First-principles data

| compound | space group | functional | formation enthalpy [eV/atom] | expt. |
|---|---|---|---|---|
| Mg-In compound MgIn₃ | Pm-3m, #221 | r²SCAN+rVV10 | -0.1 | - |
| Sn₁₆Zn₇Cd₈AuSb₃₂ | P-4, #81 | r²SCAN+rVV10 | -0.1 | - |
| CaSc₂S₄ (calcium scandium sulfide) | Pnma, #62 | r2SCAN | -2.3 | - |
| RbTaO3 | R-3 | HSE06 | -2.7 | - |
| YPtGe (yttrium platinum germanide) | Pnma, #62 | r2SCAN | -1.2 | - |
| PdS | R-3m | vdW-DF-cx | -0.2 | PdS (P42/m): formation enthalpy = -75 kJ/mol |
| Ba₄Sb₂O | I4mm, #107 | HSE06 | -1.7 | - |
| U-Rh-Ga compound URhGa | P-62m, #189 | r2SCAN | -0.7 | - |
| Ti₁₆C₅N₃ | R-3m, #166 | r2SCAN | -1.0 | - |
| YPt₅Si₃ (yttrium platinum silicide) | Cmcm, #63 | r2SCAN | -0.9 | - |
| monoclinic HfO₂ | - | PBE0 | -3.7 | formation enthalpy = -1144.7 kJ/mol (monoclinic, 298 K) |
| Y-Pt-In compound YPt₄In₄ | P6₃/mmc, #194 | r2SCAN | -0.8 | - |